{"formula": "KAgZnBr4", "sg": "P2_1/m, No. 11", "xc": "r²SCAN+rVV10", "computed E_gap [eV]": 3.20}
{"formula": "ZnBe2Cl6", "sg": "C2/c, No. 15", "xc": "r2SCAN meta-GGA", "hole effective mass mh* at 9° from the (100) normal [m_e]": 2.0, "hole effective mass along b [m_e]": 9.9, "hole mass 9° off the c-axis [m_e]": 12}
{"formula": "NiZnSi", "sg": "Pnma, No. 62", "xc": "r2SCAN meta-GGA", "main component Vzz of the EFG tensor at Ni [×10²¹ V/m²]": 1.22, "asymmetry parameter of the electric field gradient at Ni": 0.33, "magnitude of CQ(Ni) [MHz]": 4.77, "frequency of the uppermost Ni NQR line [MHz]": 2.43, "main component Vzz of the EFG tensor at Zn [×10²¹ V/m²]": 2.90, "asymmetry parameter of the electric field gradient at Zn": 0.39}
{"formula": "C18H11BF2N2O2", "sg": "P2_1, No. 4", "xc": "r²SCAN+rVV10", "splitting of the top two valence bands [eV]": 0.13}